* Ca$_{4}$BiO(PO$_{4}$)$_{3}$ (space group P2$_{1}$/m): DFT-r2SCAN volume 13 A^3/atom